r²SCAN+SOC predicts that LaCo2Ga in R-3m has a density of states within about 0.2 eV of the Fermi energy of 0.616 states/eV per atom, a max. atomic spin moment m_s of 1.630 μ_B and a largest single-atom μ_orb (magnitude) of 0.057 μ_B. LDA gives InSiTe3 in P-31m a cell volume per atom of 29.8 A^3/atom.